Simulation summary

Within PBE, defect chalcopyrite mercury gallium sulfide (-1% axial strain in the [001] direction) is found to have an electron band mass of 0.19 m₀.

Within r2SCAN+rVV10, Mg₂SnGeO₆ (space group R3) (-1% axial strain in the [112̄0] direction) is found to have an electron band mass of 0.32 m₀.

Within PBEsol, Cd₄SnSiO₈ (space group F4̄3m) is found to have an electron band mass of 0.19 m₀.

YScAlN₃ (space group Imm2) was studied in PBEsol (remark: doubtful), where its electron band mass equals 0.28 m₀.

Within PBE, chromic anhydride (CrO₃) (space group Ama2) ((001) biaxial strain, ε = -1.2%) (remark: doubtful: the k-points may have missed a band edge, or a crossing of bands) is found to have an electron band mass of 5.76 m₀.

KYTi₂O₆ (space group P4/mmm) (P = 6 GPa) was studied in AM05, where its electron band mass equals 0.54 m₀.

Within PBE, lithium hexafluoroplatinate(IV) (Li₂PtF₆) (space group P4₂/mnm) (+3% (001) biaxial strain, out-of-plane dimension fixed) (remark: doubtful) is found to have an electron band mass of 2.48 m₀.

Within PBE+D3, GaAl₃N₄ (space group P4̄3m) (+1.6% (001) biaxial strain, out-of-plane dimension fixed) is found to have an electron band mass of 0.35 m₀.

Within GLLB-SC, GeSi₃O₈ (space group C2) ((001) biaxial strain, ε = -1%) is found to have an electron band mass of 0.71 m₀.

Within PBE, YGe2TaO6 (space group Fm-3m) is found to have an electron band mass of 0.29 m₀.

Ge3SiO8 (space group P2) was studied in r²SCAN, where its electron band mass equals 0.29 m₀.

B3P2As (space group Cmc21) was studied in GFN1-xTB (tight binding), where its electron band mass equals 0.53 m₀.

Within r2SCAN+D3(BJ)-ATM, AuGaF₄ (space group Cmmm) (cell parameters taken from AuScF₄) is found to have an electron band mass of 0.59 m₀.

Within r²SCAN, titanium orthosilicate (TiSiO₄) (space group Cmmm) ((001) biaxial strain, ε = -1%) is found to have an electron band mass of 0.93 m₀.

Within PBEsol, Zn2Sn3O8 (space group P63mc) (-1% biaxial strain in the (0001) plane) is found to have an electron band mass of 0.22 m₀.

hafnium germanate (HfGeO₄) (space group P4̄m2) was studied in revPBE, where its electron band mass equals 0.26 m₀.